DFT results

PBE0-D3(BJ)//ωB97X-D3(BJ) run on RhS(g) + e⁻ → Rh⁻(g) + S(g) (remark: not checked against measurements; an atom's spin-orbit lowering may be too small) finished: thermochemical onset at 0 K = 2.64 eV
CCSD(T)//ωB97X-D3(BJ) run on process e⁻ + BCl(AsH₃) → B(AsH₃)⁻ + Cl (DEA, gas phase, product anion as loosely associated fragments) (remark: not checked against measurements; the neutral has a lower form) finished: thermochemical onset at 0 K = 4.23 eV
B2GP-PLYP-D3(BJ)//ωB97X-D3(BJ) run on gas-phase dissociative ionization e⁻ + SnCl4(NMe3) → SnCl4⁺ + NMe3 + 2 e⁻ (remark: not checked against measurements) finished: thermochemical onset at 0 K = 12.12 eV
B2GP-PLYP-D3(BJ)//ωB97X-D3(BJ) run on the gas-phase ion-pair formation e⁻ + CoCp(CO)(PH3) → CoCp(CO)⁻ + PH3⁺ + e⁻ (remark: not checked against measurements; the double hybrid and the other functionals disagree) finished: thermochemical onset at 0 K = 11.40 eV
B2GP-PLYP-D3(BJ)//ωB97X-D3(BJ) run on gas-phase dissociative electron attachment e⁻ + TeH(NEtMe) → TeH + NEtMe⁻ (remark: not checked against measurements) finished: thermochemical onset at 0 K = 1.08 eV
PBE0-D3(BJ)//ωB97X-D3(BJ) run on gas-phase dissociative ionization e⁻ + GaCpCl2 → GaCpCl⁺ + Cl + 2 e⁻ (remark: not checked against measurements) finished: thermochemical onset at 0 K = 10.61 eV
B2GP-PLYP-D3(BJ)//ωB97X-D3(BJ) run on the gas-phase dissociative electron attachment e⁻ + Y(SH)3 → Y(SH)2⁻ + SH (remark: not checked against measurements) finished: thermochemical onset at 0 K = 2.55 eV
B2GP-PLYP-D3(BJ)//ωB97X-D3(BJ) run on gas-phase dissociative electron attachment e⁻ + YCl3(SMe2) → YCl2(SMe2)⁻ (as loosely held pieces) + Cl (remark: not checked against measurements; a ground state's spin is unsure) finished: thermochemical onset at 0 K = 4.89 eV
ωB97M-V//ωB97X-D3(BJ) run on ionizing electron–AlCl₃(NH₃) collision in the gas phase that yields the AlCl₃ cation, a neutral NH₃ fragment and 2 free electrons (remark: not checked against measurements) finished: thermochemical onset at 0 K = 12.95 eV
ωB97M-V//ωB97X-D3(BJ) run on gas-phase dissociative ionization e⁻ + Mo(NtBu)2(NMe2)2 → Mo(NtBu)(NMe2)2⁺ + NtBu + 2 e⁻ (remark: not checked against measurements) finished: thermochemical onset at 0 K = 10.37 eV
B2GP-PLYP-D3(BJ)//ωB97X-D3(BJ) run on dissociative electron attachment to gas-phase GeCl₂(NH₃) yielding Cl⁻ and GeCl(NH₃) (remark: not checked against measurements) finished: thermochemical onset at 0 K = 0.62 eV
r2SCAN-D4//ωB97X-D3(BJ) run on gas-phase dissociative ionization e⁻ + SiMe2(OiPr) → SiMe2 + OiPr⁺ (rearranged) + 2 e⁻ (remark: not checked against measurements) finished: thermochemical onset at 0 K = 9.62 eV
B2GP-PLYP-D3(BJ)//ωB97X-D3(BJ) run on gas-phase electron–TeOCl₂ collision process yielding the TeOCl⁺ fragment ion, a neutral Cl atom and 2 free electrons (remark: not checked against measurements) finished: thermochemical onset at 0 K = 11.59 eV
PBE0-D3(BJ)//ωB97X-D3(BJ) run on gas-phase dissociative electron attachment e⁻ + BMe2(NCO) → BMe2 + NCO⁻ (remark: not checked against measurements) finished: thermochemical onset at 0 K = 2.38 eV
PBE0-D3(BJ)//ωB97X-D3(BJ) run on gas-phase ion-pair formation e⁻ + CuCp(PF3) → Cu(PF3)⁺ + Cp⁻ + e⁻ (remark: not checked against measurements) finished: thermochemical onset at 0 K = 8.52 eV
PBE0-D3(BJ)//ωB97X-D3(BJ) run on gas-phase dissociative ionization e⁻ + SiH(NMe2)3 → Si(NMe2)3⁺ + H + 2 e⁻ (remark: not checked against measurements) finished: thermochemical onset at 0 K = 8.77 eV
B2GP-PLYP-D3(BJ)//ωB97X-D3(BJ) run on the gas-phase ion-pair formation e⁻ + AlCl3(OH2) → AlCl3⁻ + H2O⁺ + e⁻ (remark: not checked against measurements) finished: thermochemical onset at 0 K = 12.26 eV
ωB97M-V//ωB97X-D3(BJ) run on gas-phase dissociative electron attachment e⁻ + BMe2(NSi2H6) → BMe(NSi2H6)⁻ (rearranged) + CH3 (remark: not checked against measurements) finished: thermochemical onset at 0 K = 2.28 eV
r2SCAN-D4//ωB97X-D3(BJ) run on the gas-phase dissociative ionization e⁻ + ZrOF2 → ZrOF⁺ + F + 2 e⁻ (remark: not checked against measurements) finished: thermochemical onset at 0 K = 13.65 eV
B2GP-PLYP-D3(BJ)//ωB97X-D3(BJ) run on gas-phase dissociative ionization e⁻ + ZnEt(NMe2) → Zn(NMe2) + C2H5⁺ + 2 e⁻ (remark: not checked against measurements) finished: thermochemical onset at 0 K = 11.00 eV
r2SCAN-D4//ωB97X-D3(BJ) run on gas-phase dissociative electron attachment e⁻ + Mo(CO)(PMe3) → Mo(PMe3)⁻ + CO (remark: not checked against measurements) finished: thermochemical onset at 0 K = 1.82 eV
r2SCAN-D4//ωB97X-D3(BJ) run on gas-phase dissociative ionization e⁻ + LaHEt2 → LaHEt⁺ + C2H5 + 2 e⁻ (remark: not checked against measurements) finished: thermochemical onset at 0 K = 7.58 eV
CCSD(T)//ωB97X-D3(BJ) run on gas-phase electron–TiBr₂ collision process yielding the TiBr⁺ fragment ion, a neutral Br atom and 2 free electrons (remark: not checked against measurements) finished: thermochemical onset at 0 K = 11.48 eV
CCSD(T)//ωB97X-D3(BJ) run on dissociative ionization of gaseous SnCl₂(NH₂)₂ by electron impact to give SnCl₂(NH₂) + NH₂⁺ + 2 e⁻ (remark: not checked against measurements) finished: thermochemical onset at 0 K = 14.25 eV
PBE0-D3(BJ)//ωB97X-D3(BJ) run on gas-phase ion-pair formation e⁻ + i-C4H10 → iPr⁺ + CH3⁻ + e⁻, parent molecule: isobutane (remark: not checked against measurements) finished: thermochemical onset at 0 K = 10.99 eV
B2GP-PLYP-D3(BJ)//ωB97X-D3(BJ) run on gas-phase reaction e + TiCl₃(O₂CH) → TiCl₃ + O₂CH⁺ + 2e with rearrangement of the cation (remark: not checked against measurements) finished: thermochemical onset at 0 K = 11.66 eV
B2GP-PLYP-D3(BJ)//ωB97X-D3(BJ) run on dissociative ionization of gaseous RuO₂I into RuO₂ + I⁺ + 2 e⁻ by electron impact (remark: not checked against measurements; includes a large, rough spin-orbit shift) finished: thermochemical onset at 0 K = 12.79 eV
PBE0-D3(BJ)//ωB97X-D3(BJ) run on gas-phase DEA reaction CHCl + e⁻ → CCl⁻ + H (remark: not checked against measurements; a ground state's spin is unsure) finished: thermochemical onset at 0 K = 1.95 eV
PBE0-D3(BJ)//ωB97X-D3(BJ) run on gas-phase dissociative electron attachment e⁻ + Zn(NHtBu)2 → Zn(NHtBu)⁻ + NHtBu (remark: not checked against measurements) finished: thermochemical onset at 0 K = 2.05 eV
PBE0-D3(BJ)//ωB97X-D3(BJ) run on gas-phase dissociative ionization e⁻ + BMe2(AsH3) → BMe2 + AsH3⁺ + 2 e⁻ (remark: not checked against measurements; the neutral has a lower form) finished: thermochemical onset at 0 K = 10.32 eV
PBE0-D3(BJ)//ωB97X-D3(BJ) run on the gas-phase dissociative electron attachment e⁻ + Si(OMe)3(OiPr) → Si(OMe)3 + OiPr⁻ (remark: not checked against measurements) finished: thermochemical onset at 0 K = 3.49 eV
CCSD(T)//ωB97X-D3(BJ) run on the gas-phase dissociative electron attachment e⁻ + HfMeF2 → HfF2 + CH3⁻ (remark: not checked against measurements; the spin-orbit correction may lower a closed shell slightly too much) finished: thermochemical onset at 0 K = 2.76 eV